Formula	Symmetry	System	Method	Result
BaSrCa2Te8	P422	-	DFT-PBEsol	V/N 33 Å³/atom
YGaI4	C2/m	neutral oxygen interstitial (O_i), 36-site supercell	N12	calculated max. energy gap near EF 1.038 eV; calculated HOMO-LUMO energy gap ΔEHL 1.038 eV
SnPbSb2O4Cl2	Amm2	-	DFT-PBEsol	crystal density 6.495 g/cm³; mean nearest-neighbor separation 2.378 angstrom; lattice parameter along the a axis 5.422 angstrom; cell parameter along the b axis 5.519 angstrom; length of lattice vector c 12.04 angstrom; average distance from Pb to its 4 nearest neighbors 2.520 angstrom
HfSe3	-	nanosheet	vdW-DF3-opt2	electron affinity (EA) 4.9 eV